formula & case & method & remark & result \\
\hline
CH3CH2O/Mo(110) & - & rev-vdW-DF2 & - & shortest bond from adsorbate O to surface Mo 2.13 Å; C-H bond length within the adsorbate 1.10 Å; C-C bond length within the adsorbate 1.51 Å; C-O bond length within the adsorbate 1.46 Å \\
OH on clean β-Mo2N(001) & molecular adsorption, coverage 0.69 nm⁻² & r2SCAN+rVV10 & the surface is metastable, as it has a lower form & shortest bond from adsorbate O to surface Mo 1.95 Å; largest change in O-H bond length on adsorption -0.010 Å \\